Computed values

zinc-blende gallium(III) phosphide, manganese on the gallium site, charge 0, spin 2, about C3v symmetry, nucleus: P with 4 Ga at 2.35 to 2.36 Å, 5.95 Å from the atom with the most spin, mean of 6 alike by DFT-HSE06 (remark: the isotropic part lacks core polarization) -> principal ³¹P hyperfine value (smallest in size) 4.10 MHz, principal ³¹P hyperfine value (middle in size) 4.38 MHz, principal ³¹P hyperfine value (largest in size) 5.75 MHz
zircon-type hafnium orthosilicate, phosphorus on the silicon site adjacent to titanium on the hafnium site, charge 0, spin 1/2, about C2v symmetry, nucleus: P with 4 O at 1.52 to 1.56 Å, part of the defect, 3.22 Å from the atom with the most spin by DFT-HSE06 (remark: the isotropic part lacks core polarization) -> principal ³¹P hyperfine value (smallest in size) 0.38 MHz, principal ³¹P hyperfine value (middle in size) 0.38 MHz, principal ³¹P hyperfine value (largest in size) -2.50 MHz